Task: estimate the WC result for monoclinic IMgPZn (#7) (superlattice period 2 + 2).
Answer: mean electron mass 0.18 m_e